Simulation summary

[r2SCAN] aluminum nitride [P6_3mc], wurtzite-type, sheared along [1-100] on (0001) with the remaining stresses relaxed to zero: strain energy at 1.4% shear strain = 0.8 meV per atom, strain energy at 3.5% shear strain = 4.9 meV per atom, strain energy at 7% shear strain = 19.4 meV per atom, strain energy at 10.5% shear strain = 42.9 meV per atom, strain energy at 14% shear strain = 74.4 meV per atom, strain energy at 17.5% shear strain = 112.9 meV per atom
[r2SCAN] gallium arsenide [F-43m], ordered Al-for-Ga substitution (1 per 4 Ga sites), Ga3AlAs4 (P-43m), uncharged cell, pure shear stress on (111) along [11-2], other stresses zero: strain energy at 1.4% shear strain = 0.5 meV per atom, strain energy at 3.5% shear strain = 3.2 meV per atom, strain energy at 7% shear strain = 12.4 meV per atom, strain energy at 10.5% shear strain = 27.0 meV per atom, strain energy at 14% shear strain = 46.3 meV per atom, strain energy at 17.5% shear strain = 69.5 meV per atom
[r2SCAN] silica [P3_121], α-quartz structure, (01-11)[2-1-10] shear, all other stress components relaxed (remark: the indices depend on the axes' setting, which may be turned 180° about c from the usual one): strain energy at 1.4% shear strain = 0.2 meV per atom, strain energy at 3.5% shear strain = 1.4 meV per atom, strain energy at 7% shear strain = 5.7 meV per atom, strain energy at 10.5% shear strain = 13.6 meV per atom, strain energy at 14% shear strain = 25.8 meV per atom, strain energy at 17.5% shear strain = 43.8 meV per atom
[r2SCAN] rhodium metal [Fm-3m], under equibiaxial tensile strain in the (111) plane, relaxed along the normal (remark: run without spin, though a magnetic state lies lower at the highest stress; past the first instability in r2SCAN): elastic strain energy per atom under a biaxial strain of 10% = 354.9 meV per atom, elastic strain energy per atom under a biaxial strain of 12% = 471.4 meV per atom, elastic strain energy per atom under a biaxial strain of 14% = 591.7 meV per atom, elastic strain energy per atom under a biaxial strain of 16% = 711.1 meV per atom
[r2SCAN] tungsten [Im-3m], pure shear stress on the (123) plane in the [11-1] direction: strain energy at 21% shear strain = 286.4 meV per atom, strain energy at 22.5% shear strain = 318.8 meV per atom, strain energy at 24.5% shear strain = 359.8 meV per atom, strain energy at 28% shear strain = 425.8 meV per atom
[r2SCAN] aluminum [Fm-3m], pure shear stress on the (111) plane in the [-1-12] direction: strain energy at 1.4% shear strain = 0.4 meV per atom, strain energy at 3.5% shear strain = 2.5 meV per atom, strain energy at 7% shear strain = 10.2 meV per atom, strain energy at 10.5% shear strain = 23.1 meV per atom, strain energy at 14% shear strain = 40.9 meV per atom
[r2SCAN] gold [Fm-3m], pure shear stress on the (111) plane in the [11-2] direction: strain energy at 1.4% shear strain = 0.1 meV per atom, strain energy at 3.5% shear strain = 0.7 meV per atom, strain energy at 7% shear strain = 2.5 meV per atom, strain energy at 8.8% shear strain = 3.5 meV per atom, strain energy at 10.5% shear strain = 4.6 meV per atom, strain energy at 14% shear strain = 6.5 meV per atom
[r2SCAN] ruthenium aluminide [Pm-3m], pure shear stress on the (110) plane in the [1-10] direction: strain energy at 21% shear strain = 167.3 meV per atom, strain energy at 23.5% shear strain = 206.8 meV per atom, strain energy at 24.5% shear strain = 222.6 meV per atom, strain energy at 25.4% shear strain = 235.5 meV per atom, strain energy at 26.2% shear strain = 247.9 meV per atom, strain energy at 28% shear strain = 270.8 meV per atom
[r2SCAN] WSi2 [I4/mmm], C11b structure, in shear on (001) along [100], other stresses relaxed: strain energy at 1.4% shear strain = 1.8 meV per atom, strain energy at 3.5% shear strain = 11.3 meV per atom, strain energy at 7% shear strain = 45.1 meV per atom, strain energy at 10.5% shear strain = 99.8 meV per atom, strain energy at 14% shear strain = 174.2 meV per atom, strain energy at 17.5% shear strain = 266.6 meV per atom
[r2SCAN] gallium nitride [P6_3mc], ordered Si-for-N substitution (1 per 8 N sites), wurtzite phase, neutral Ga8N7Si cell with P3m1 symmetry, under uniaxial tensile stress in the [0001] direction: stored elastic energy at 1% elongation = 1.1 meV per atom, stored elastic energy at 2.5% elongation = 7.0 meV per atom, stored elastic energy at 5% elongation = 27.6 meV per atom, stored elastic energy at 7.5% elongation = 59.8 meV per atom, stored elastic energy at 8.8% elongation = 79.1 meV per atom, stored elastic energy at 9.6% elongation = 92.6 meV per atom
[r2SCAN] silicon nitride [P6_3/m], β-Si3N4 prototype, uniaxial strain εzz with z ⊥ (10-10), εxx = εyy = εxy = 0: stored elastic energy at 24% elongation = 531.8 meV per atom
[r2SCAN] titanium nitride [Fm-3m], under equibiaxial tensile strain in the (111) plane, relaxed along the normal: elastic strain energy per atom under a biaxial strain of 0.8% = 2.3 meV per atom, elastic strain energy per atom under a biaxial strain of 2% = 13.9 meV per atom, elastic strain energy per atom under a biaxial strain of 4% = 52.9 meV per atom, elastic strain energy per atom under a biaxial strain of 6% = 114.0 meV per atom, elastic strain energy per atom under a biaxial strain of 8% = 195.2 meV per atom
[r2SCAN] nickel monosilicide [Pnma], MnP structure, setting with c > a > b, under uniaxial compressive stress along [100]: E_strain at 12% compressive strain = 134.0 meV per atom, E_strain at 12.5% compressive strain = 147.0 meV per atom, E_strain at 12.8% compressive strain = 153.5 meV per atom, E_strain at 13% compressive strain = 158.1 meV per atom, E_strain at 14% compressive strain = 184.8 meV per atom
[r2SCAN] boron arsenide [F-43m], tensile axis ∥ [110], all other σij = 0: stored elastic energy at 30% elongation = 606.8 meV per atom
[r2SCAN] titanium [P6_3/mmc], pure shear stress on the (0001) plane in the [1-100] direction (remark: in r2SCAN the structure is unstable, or nearly so, even before it's strained): strain energy at 19.2% shear strain = 84.7 meV per atom, strain energy at 20.1% shear strain = 90.7 meV per atom, strain energy at 21% shear strain = 90.1 meV per atom
[r2SCAN] iridium [Fm-3m], under equibiaxial tensile strain in the (110) plane, relaxed along the normal: elastic strain energy per atom under a biaxial strain of 0.8% = 4.6 meV per atom, elastic strain energy per atom under a biaxial strain of 2% = 27.3 meV per atom, elastic strain energy per atom under a biaxial strain of 4% = 102.9 meV per atom, elastic strain energy per atom under a biaxial strain of 6% = 217.8 meV per atom
[r2SCAN] silicon [Fd-3m], ordered B-for-Si substitution (1 per 16 Si sites), charge-neutral Si15B cell with F-43m symmetry, under [111] uniaxial tensile stress, remaining stresses zero: stored elastic energy at 15% elongation = 202.4 meV per atom, stored elastic energy at 16.2% elongation = 232.3 meV per atom, stored elastic energy at 17.5% elongation = 262.4 meV per atom, stored elastic energy at 18.8% elongation = 292.0 meV per atom, stored elastic energy at 20% elongation = 320.6 meV per atom
[r2SCAN] zinc oxide [P6_3mc], wurtzite-type, sheared along [0001] on (10-10) with the remaining stresses relaxed to zero (remark: past the first instability in r2SCAN): strain energy at 31.5% shear strain = 137.6 meV per atom, strain energy at 32.6% shear strain = 145.6 meV per atom, strain energy at 35% shear strain = 163.8 meV per atom
[r2SCAN] indium phosphide [F-43m], pure shear stress on the (110) plane in the [001] direction: strain energy at 1.4% shear strain = 0.7 meV per atom, strain energy at 3.5% shear strain = 4.5 meV per atom, strain energy at 7% shear strain = 18.1 meV per atom, strain energy at 10.5% shear strain = 40.9 meV per atom, strain energy at 14% shear strain = 73.1 meV per atom, strain energy at 17.5% shear strain = 115.2 meV per atom
[r2SCAN] niobium [Im-3m], tensile axis ∥ [100], all other σij = 0 (remark: past the first instability in r2SCAN): stored elastic energy at 7.5% elongation = 45.7 meV per atom, stored elastic energy at 10% elongation = 78.4 meV per atom, stored elastic energy at 12.5% elongation = 116.9 meV per atom, stored elastic energy at 15% elongation = 159.2 meV per atom, stored elastic energy at 17.5% elongation = 204.1 meV per atom, stored elastic energy at 18.8% elongation = 226.4 meV per atom
[r2SCAN] molybdenum [Im-3m], pure shear stress on the (112) plane in the [11-1] direction (remark: past the first instability in r2SCAN): strain energy at 28% shear strain = 360.8 meV per atom, strain energy at 31.5% shear strain = 433.1 meV per atom, strain energy at 35% shear strain = 508.6 meV per atom, strain energy at 38.5% shear strain = 585.8 meV per atom, strain energy at 42% shear strain = 661.5 meV per atom
[r2SCAN] copper [Fm-3m], uniaxial deformation normal to the (110) planes, Poisson effect suppressed (remark: past the first instability in r2SCAN): stored elastic energy at 51% elongation = 687.0 meV per atom, stored elastic energy at 54% elongation = 734.0 meV per atom, stored elastic energy at 57% elongation = 781.5 meV per atom, stored elastic energy at 60% elongation = 828.7 meV per atom, stored elastic energy at 63% elongation = 875.5 meV per atom
[r2SCAN] silicon carbide [P6_3mc], polytype 4H, tensile axis [2-1-13], other σij = 0: stored elastic energy at 15% elongation = 286.0 meV per atom, stored elastic energy at 16.5% elongation = 333.1 meV per atom, stored elastic energy at 17.5% elongation = 364.5 meV per atom, stored elastic energy at 18.8% elongation = 403.1 meV per atom, stored elastic energy at 20% elongation = 439.9 meV per atom
[r2SCAN] BTO [P4mm], tetragonal perovskite structure, in tension along [100], other stresses relaxed (remark: in r2SCAN the structure is unstable, or nearly so, even before it's strained): stored elastic energy at 1% elongation = 0.9 meV per atom, stored elastic energy at 2.5% elongation = 5.3 meV per atom, stored elastic energy at 5% elongation = 19.8 meV per atom, stored elastic energy at 7.5% elongation = 41.7 meV per atom, stored elastic energy at 10% elongation = 69.3 meV per atom, stored elastic energy at 12.5% elongation = 101.3 meV per atom
[r2SCAN] lithium niobate [R3c], LiNbO3-type crystal, [2-1-10] tensile test, cell otherwise free to relax: stored elastic energy at 8.7% elongation = 35.3 meV per atom, stored elastic energy at 10% elongation = 44.1 meV per atom, stored elastic energy at 12.5% elongation = 60.1 meV per atom
[r2SCAN] tantalum [Im-3m], pure shear stress on the (123) plane in the [11-1] direction: strain energy at 24.5% shear strain = 154.9 meV per atom, strain energy at 24.9% shear strain = 159.7 meV per atom, strain energy at 25.4% shear strain = 164.4 meV per atom, strain energy at 26.2% shear strain = 173.1 meV per atom
[PBEsol] nickel [Fm-3m], tensile axis ∥ [110], all other σij = 0: stored elastic energy at 10% elongation = 52.8 meV per atom, stored elastic energy at 12.5% elongation = 68.4 meV per atom
[r2SCAN] tantalum nitride [P-6m2], WC-type, equibiaxial tensile strain in the (11-20) plane, relaxed along the plane normal: elastic strain energy per atom under a biaxial strain of 0.8% = 3.4 meV per atom, elastic strain energy per atom under a biaxial strain of 2% = 21.1 meV per atom, elastic strain energy per atom under a biaxial strain of 4% = 81.7 meV per atom, elastic strain energy per atom under a biaxial strain of 6% = 175.6 meV per atom, elastic strain energy per atom under a biaxial strain of 8% = 296.1 meV per atom, elastic strain energy per atom under a biaxial strain of 10% = 435.9 meV per atom
[r2SCAN] aluminum oxide [R-3c], corundum structure, equibiaxial tensile strain in the (0001) plane, out-of-plane stress relaxed (remark: past the first instability in r2SCAN): elastic strain energy per atom under a biaxial strain of 16% = 605.6 meV per atom, elastic strain energy per atom under a biaxial strain of 18% = 733.6 meV per atom, elastic strain energy per atom under a biaxial strain of 19.1% = 804.1 meV per atom, elastic strain energy per atom under a biaxial strain of 19.6% = 837.4 meV per atom, elastic strain energy per atom under a biaxial strain of 20% = 864.2 meV per atom, elastic strain energy per atom under a biaxial strain of 20.5% = 896.9 meV per atom
[r2SCAN] C [Fd-3m], in shear on (111) along [11-2], other stresses relaxed: strain energy at 21% shear strain = 347.6 meV per atom, strain energy at 24.5% shear strain = 455.7 meV per atom, strain energy at 28% shear strain = 570.9 meV per atom, strain energy at 31.5% shear strain = 687.4 meV per atom, strain energy at 33.2% shear strain = 741.9 meV per atom
[r2SCAN] aluminum arsenide [F-43m], pure shear stress on the (111) plane in the [11-2] direction: strain energy at 21% shear strain = 90.6 meV per atom, strain energy at 24.5% shear strain = 118.4 meV per atom, strain energy at 28% shear strain = 148.4 meV per atom, strain energy at 31.5% shear strain = 180.5 meV per atom, strain energy at 35% shear strain = 214.0 meV per atom, strain energy at 38.5% shear strain = 248.6 meV per atom
[r2SCAN] magnesium oxide [Fm-3m], pure shear stress on the (001) plane in the [100] direction: strain energy at 21% shear strain = 191.3 meV per atom, strain energy at 24.5% shear strain = 251.2 meV per atom, strain energy at 26.2% shear strain = 281.0 meV per atom, strain energy at 28% shear strain = 309.6 meV per atom